Na₂LiVBr₆ (space group R3, rhombohedral)
functional: r2SCAN+U+rVV10
electrons per atom (filled shells, V 3d): 3.4
band centre from the valence band top (filled shells, V 3d): -1.63 eV
electrons per atom (filled shells, Br 4p): 5.6
band centre from the valence band top (filled shells, Br 4p): -1.70 eV